MoCrSb4 (space group No. 10), -1% (001) biaxial strain / PBEsol / electronic density of states near the Fermi level (within about 0.4 eV): 0.800 states/eV per atom / highest spin magnetic moment among all atomic sites: 2.505 μ_B / elastic strain energy: 2.363 meV/atom / ⟨σ_∥⟩ (tension positive): -1.581 GPa
ordered W0.5Mo0.5Al5 (space group No. 149), +3.38% shear, axes [11-20] and [1-100] / LAK / electronic density of states near the Fermi level (within about 0.4 eV): 0.169 states/eV per atom
HfVO4 (space group No. 113), +2% biaxial (001) strain at constant perpendicular cell length / PBEsol / electronic density of states near the Fermi level (within about 0.4 eV): 0.376 states/eV per atom / spin polarisation near the Fermi level: 96.43 % / highest spin magnetic moment among all atomic sites: 0.992 μ_B / elastic strain energy: 12.41 meV/atom / ⟨σ_∥⟩ (tension positive): 8.735 GPa
ThCr2Si2-type BaCo2As2, treated as non-magnetic / PBE (remark: doubtful) / electronic density of states near the Fermi level (within about 0.4 eV): 0.861 states/eV per atom
PdSe2 (space group No. 205) / PBE / electronic density of states near the Fermi level (within about 0.4 eV): 0.590 states/eV per atom
Zr3Ti3WN7 (space group No. 8) / WC / electronic density of states near the Fermi level (within about 0.4 eV): 0.440 states/eV per atom
ordered TiGe0.5Si1.5 (space group No. 39) / SCAN / electronic density of states near the Fermi level (within about 0.4 eV): 0.712 states/eV per atom
GaB5N5P (space group No. 156) / r2SCAN+D3(BJ) / electronic density of states near the Fermi level (within about 0.4 eV): 0.246 states/eV per atom